DFT results

Q: What does r2SCAN give for Cs2 F24 K6 Rb6 Si4 Te3 (I$\bar{4}$m2)?
A: The bulk modulus B$_0$ is 18 GPa.

Q: What does PBEsol give for B2 C1 La1 (R$\bar{3}$m)?
A: The bulk modulus B$_0$ is 148 GPa.

Q: What does r2SCAN give for Sr3Bi2O6 (R-3)?
A: The bulk modulus B$_0$ is 70 GPa.

Task: estimate the r2SCAN result for La2 Mn2 Ni15 (R$\bar{3}$m).
Answer: bulk modulus B$_0$ 148 GPa

Q: What does r2SCAN give for ordered Hf$_{0.5}$Zr$_{0.5}$O$_2$ (P$\bar{1}$)?
A: The bulk modulus B$_0$ is 172 GPa.

Q: What does r2SCAN give for Ge1 Ni4 Sc1 (Cmmm)?
A: The bulk modulus B$_0$ is 175 GPa.

Task: estimate the r2SCAN result for Co1 Se1 Te1 (P2$_1$3).
Answer: bulk modulus B$_0$ 75 GPa

Q: What does r2SCAN give for N13 Ta8 (C2/m)?
A: The bulk modulus B$_0$ is 234 GPa.

Task: estimate the r2SCAN result for B2 K1 O6 Ta1 (Pa$\bar{3}$).
Answer: bulk modulus B$_0$ 84 GPa

Q: What does r2SCAN+rVV10 give for CuPt-type In$_{0.5}$Ga$_{0.5}$P?
A: The bulk modulus B$_0$ is 78 GPa.

Q: What does r2SCAN give for MnSc2UHfN5 (Cm)?
A: The bulk modulus B$_0$ is 196 GPa.

Task: estimate the r2SCAN+rVV10 result for Se1 Te3 W3 (R$\bar{3}$).
Answer: bulk modulus B$_0$ 38 GPa